{"compound": "cubic Laves phase GdMg2", "method": "r2SCAN+rVV10", "formation energy [eV per atom]": -0.10}
{"compound": "ScCo2Sn", "space_group": "Fm-3m", "method": "DFT-PBE", "formation energy [eV per atom]": -0.39}